Computed values

Formula	Space group	Functional	Formation energy [eV/atom]
IrAl2	Fm-3m	LDA	-0.67